First-principles data

compound; symmetry; functional; V/N [A^3/atom]
BiTiS2; No. 187; PET-OMat-S (machine-learned potential); 22.0
Y2SiGe3; C2221; PET-OMAD-S (machine-learned potential); 20.5